Ba<sub>6</sub>Te<sub>5</sub>S [C2/m, No. 12]
functional: HSE06
electronic permittivity: 5.12
refractive index: 2.26
birefringence: 0.005
reflectance below the gap: 0.150
electronic polarisability: 68.5 Å³ per formula unit

GeSiS<sub>3</sub> [P2<sub>1</sub>/c, No. 14], calculated at 600 K
functional: r2SCAN+rVV10
median speed (heat carriers along the best direction): 1.8 km/s
median lifetime (heat carriers along the best direction): 4.8 ps

ordered InSe<sub>0.25</sub>S<sub>0.75</sub> [Pmn2<sub>1</sub>, No. 31]
functional: r2SCAN+rVV10
remark: without LO-TO splitting
top optical phonon: 336 cm-1

ScCuTe<sub>2</sub> [R3m, No. 160], CB electrons
functional: HSE06 with spin–orbit coupling
Seebeck coefficient at 600 K (doping 1e+18 per cm³): -114 μV/K
Seebeck coefficient at 600 K (doping 1e+19 per cm³): -430 μV/K
Seebeck coefficient at 600 K (doping 1e+20 per cm³): -261 μV/K
Seebeck coefficient at 600 K (doping 1e+21 per cm³): -98 μV/K

ScPS<sub>4</sub> [P-1, No. 2], free holes
functional: r2SCAN with spin–orbit coupling
Seebeck coefficient at 300 K (doping 1e+18 per cm³): 601 μV/K
Seebeck coefficient at 300 K (doping 1e+19 per cm³): 403 μV/K
Seebeck coefficient at 300 K (doping 1e+20 per cm³): 213 μV/K
Seebeck coefficient at 300 K (doping 1e+21 per cm³): 78 μV/K

HfP<sub>2</sub>Se<sub>6</sub> [R3, No. 146]
functional: r2SCAN+rVV10
energy of formation: -0.58 eV/atom

chalcopyrite MgGeAs<sub>2</sub>, CB electrons
functional: PBEsol on HSE06 bands
conductivity mass at 300 K (a): 0.12 m_e
conductivity mass at 300 K (c): 0.11 m_e

MnTlCl<sub>3</sub> [Pnma, No. 62]
functional: HSE06
electronic permittivity: 3.70
refractive index: 1.92
birefringence: 0.010
reflectance below the gap: 0.100
electronic polarisability: 14.3 Å³ per formula unit
experiment: MnTlCl3 (G0, cubic perovskite, Pm-3m): refractive index = 1.9527 (at 546.1 nm, 337 K)

Cr<sub>2</sub>AlScO<sub>6</sub> [R3, No. 146], calculated at 600 K
functional: r2SCAN+U
cubic forces at classical thermal displacements percent of harmonic: 18
four phonon percent of heat carrying phonons scattering: 4
tunnelling percent of conductivity: 6

NiAs-type CrTe
functional: r2SCAN
mean phonon frequency (Cr): 141 cm-1
mean phonon frequency (Te): 97 cm-1

Ni2TiMgSb2 [No. 122]
functional: HSE06 with spin–orbit coupling
undoped Seebeck coefficient with scattering by density of states (300 K): 695 μV/K
undoped Seebeck coefficient with scattering by density of states (600 K): 328 μV/K
undoped Seebeck coefficient with scattering by density of states (900 K): 212 μV/K

WLa<sub>6</sub>O<sub>12</sub> [R-3, No. 148]
functional: r2SCAN
electronic permittivity: 4.38
ionic permittivity: 21.8
refractive index: 2.09
birefringence: 0.060
reflectance below the gap: 0.125
electronic polarisability: 38.5 Å³ per formula unit

Ca<sub>2</sub>O<sub>2</sub>F<sub>2</sub> [C2/m, No. 12]
functional: HSE06
electronic permittivity: 2.47
refractive index: 1.57
birefringence: 0.081
reflectance below the gap: 0.049
electronic polarisability: 6.14 Å³ per formula unit

xenotime-type DyAsO<sub>4</sub>, calculated at 300 K
functional: r2SCAN
frequency below which heat is carried in 100 nm grains (50%): 82 cm-1
frequency below which heat is carried in 100 nm grains (90%): 204 cm-1

HgRb<sub>6</sub>S<sub>4</sub> [P6<sub>3</sub>mc, No. 186]
functional: r2SCAN and r2SCAN+rVV10
electronic permittivity: 3.63
ionic permittivity: 3.88
refractive index: 1.90
birefringence: 0.017
reflectance below the gap: 0.097
electronic polarisability: 40.7 Å³ per formula unit

WMg<sub>3</sub>O<sub>6</sub> [P2<sub>1</sub>/c, No. 14], free holes
functional: HSE06 with spin–orbit coupling
Seebeck coefficient at 900 K (doping 1e+18 per cm³): 844 μV/K
Seebeck coefficient at 900 K (doping 1e+19 per cm³): 646 μV/K
Seebeck coefficient at 900 K (doping 1e+20 per cm³): 448 μV/K
Seebeck coefficient at 900 K (doping 1e+21 per cm³): 253 μV/K

In<sub>2</sub>IrBa [Cmcm, No. 63]
functional: r2SCAN
mean phonon frequency (Ba): 82 cm-1
mean phonon frequency (Ir): 87 cm-1
mean phonon frequency (In): 110 cm-1

ZnSr<sub>2</sub>As<sub>2</sub> [Cmc2<sub>1</sub>, No. 36]
functional: r2SCAN+rVV10
volume: 26.8 Å³/atom

In<sub>3</sub>Pt<sub>2</sub>PdY<sub>3</sub> [P-62m, No. 189]
functional: PBEsol with spin–orbit coupling
resistivity at 300 K (a): 62 μΩ cm
resistivity at 300 K (c): 23 μΩ cm

HfS<sub>3</sub> [P2<sub>1</sub>/m, No. 11], free holes
functional: HSE06 with spin–orbit coupling
Seebeck coefficient at 600 K (doping 1e+18 per cm³): 689 μV/K
Seebeck coefficient at 600 K (doping 1e+19 per cm³): 491 μV/K
Seebeck coefficient at 600 K (doping 1e+20 per cm³): 295 μV/K
Seebeck coefficient at 600 K (doping 1e+21 per cm³): 119 μV/K

Pd5Se4 [P21/c]
functional: PBEsol
resistivity rise at 300 K: 0.35 % per K
resistivity at 77 K: 6.8 μΩ cm
resistivity of 8nm wire along best of three axes at 300 K: 59 μΩ cm
current weighted mean free path at 300 K: 7.0 nm
Drude lifetime at 300 K: 17 fs
electronic thermal conductivity by Wiedemann Franz at 300 K: 19 W/(m K)

Ge<sub>2</sub>MoO<sub>6</sub> [C2/c, No. 15]
functional: r2SCAN+U
energy above hull: 109 meV/atom
density: 4.70 g/cm³

C13H9CoNO5 [C2/c]
functional: r2SCAN+rVV10
mean on site force constant (N): 808 N/m
mean on site force constant (H): 230 N/m
mean on site force constant (Co): 194 N/m
mean on site force constant (C): 804 N/m
mean on site force constant (O): 398 N/m

InCs<sub>3</sub>S<sub>3</sub> [C2/m, No. 12], calculated at 300 K
functional: r2SCAN+rVV10
lattice thermal conductivity (a): 0.58 W/(m K)
lattice thermal conductivity (b): 0.41 W/(m K)
lattice thermal conductivity (c): 0.64 W/(m K)